Calculated properties

Task: estimate the DFT-PBEsol result for Nb4B2SnGe (space group P-6m2).
Answer: density of states within about 0.2 eV of the Fermi energy 0.519 states/eV per atom